DFT results

Formula  Method  Shortest distance across the interface [Å]  Interface dipole Δ [eV]
I4/mmm Pa(110) on P-3m1 MgO2H2(0001)  r2SCAN+rVV10  2.89  1.68
Fm-3m NiSi2(111) on Cmcm BaZnOS(001)  r2SCAN+rVV10  2.17  0.76